First-principles data

Task: estimate the r2SCAN result for CsLaCuTe3 [Cmcm].
Answer: lowest plasma energy E_p over electric-field directions 0.81 eV, intermediate-to-maximum principal plasma frequency ratio 0.61, solar absorptance of a flat surface 75 %, −ε_1/ε_2 at 1550 nm 1.38, reflectance R at λ = 1550 nm 61 % and absolute reflectance anisotropy between polarizations at 1550 nm 63 points

Task: estimate the r²SCAN+rVV10 result for tetragonal Cu2TiTe4 [I-42m, No. 121].
Answer: magnetization M 0.00 μ_B/atom

Q: What does PBEsol, with HSE06's band energies give for WMoSe3S [P3m1] (carriers: holes)?
A: The hole mobility along the highest-mobility axis (full matrix elements) is 1200 cm² V⁻¹ s⁻¹, the μ_h (basal plane) is 1200 cm² V⁻¹ s⁻¹, the μ_h along c (tetragonal, trigonal or hexagonal) is 61 cm² V⁻¹ s⁻¹, the weighted hole mobility μ(m*_DOS/m_e)^(3/2) is 570 cm² V⁻¹ s⁻¹, the momentum scattering time of holes is 260 fs and the thermopower magnitude at a hole density of 10¹⁸ cm⁻³ from the same model is 420 μV/K.

Task: estimate the r²SCAN+rVV10, without spin-orbit coupling, averaged at 300 K result for α-GeTe [R3m].
Answer: ⟨m_h*⟩ 0.17 m₀
Experimentally, GeTe (R3m) has a hole mass of 0.3 m_e (2e+20 carriers per cm³, density-of-states).

Q: What does derived from AMSET without the carriers' screening of phonons (r²SCAN's bands fitted to HSE06's, with spin-orbit coupling), and from the phonons' Boltzmann equation (r²SCAN+rVV10) give for tetragonal AgCd2GaTe4 [I-42m, No. 121] (temperature: 300)?
A: The peak n-type ZT at room temperature with the calculated lattice thermal conductivity is 0.06.

Q: What does the Boltzmann equation for a metal (on r²SCAN's electron-phonon coupling, with PBEsol's spin-orbit correction) give for orthorhombic ScHfZrN3 [Imm2, No. 44] (spin-orbit: if heavy)?
A: The ρ_ph(300 K) from r2SCAN with any SOC correction is 12.89 uOhm cm, the electrical resistivity due to phonon scattering at room temperature in the direction of highest conductivity (r²SCAN plus any spin-orbit coupling correction) is 11.62 uOhm cm, the ρ_max/ρ_min over directions (r2SCAN, SOC-corrected where applicable) is 1.40, the r2SCAN electron mean free path at room temperature, including any spin-orbit correction is 7.9 nm, the Drude relaxation time at room temperature (r2SCAN, with any spin-orbit correction) is 7.8 fs and the electrical resistivity of a square nanowire 8 nm wide at room temperature (r2SCAN, with any SOC correction) is 19.6 uOhm cm.

Task: estimate the G0W0@r²SCAN, with spin-orbit coupling where it matters, averaged at 300 K, over all directions result for MgZnSc3SbS8 [R3m] (start: r²SCAN, carriers: holes).
Answer: direction-averaged hole mass from G0W0 0.72 m₀

Task: estimate the r2SCAN result for tetragonal Cs3MnH5 [I4/mcm, No. 140].
Answer: compression modulus 13 GPa

Q: What does r2SCAN give for orthorhombic Mg2Sc4Zr3N9 [Immm, No. 71] (spin-orbit: if heavy)?
A: The electrical resistivity of a square nanowire 8 nm wide at room temperature (r2SCAN, with any SOC correction) is 34.7 uOhm cm.

Task: estimate the r²SCAN+rVV10 result for tetragonal KTlIn2Te4 [I422, No. 97].
Answer: density ρ 6.17 g/cm³, formation energy ΔE_cp relative to the most competing phases -5 meV/atom and cohesive energy E_c 3.01 eV per atom

Task: estimate the r2SCAN result for orthorhombic MgBeS2 [Pna2_1, No. 33].
Answer: modulus of rigidity 35 GPa and elastic modulus 92 GPa

Task: estimate the r2SCAN result for tetragonal CaNiC(1 0 2) surface [P4_2/mmc, No. 131].
Answer: surface energy σ 1.28 J m-2

Q: What does r2SCAN give for hexagonal BaCeN2 [P6_3/mmc, No. 194]?
A: The E_f is -1.28 eV per atom.

Task: estimate the r2SCAN result for rhombohedral KLuO2 [R-3m, No. 166].
Answer: modulus of rigidity 61 GPa and elastic modulus 151 GPa

Q: What does r²SCAN, with independent particles give for Bi3Os3O11 [Pn-3] (gap: HSE06, wavelength: 248, period: 100, width: 30, height: 150)?
A: The 248 nm refractive index (RI) of the film is 2.83 and the extinction coefficient k of the film at 248 nm is 1.06.

Task: estimate the HSE06 result for NdTeCl [P4/nmm].
Answer: E_f -2.08 eV per atom